First-principles data

| Crystal | Symmetry | Theory | Remark | Highest zone-center phonon frequency [cm⁻¹] |
|---|---|---|---|---|
| BaPd2 | P6/mmm | r²SCAN | without LO-TO splitting | 203 |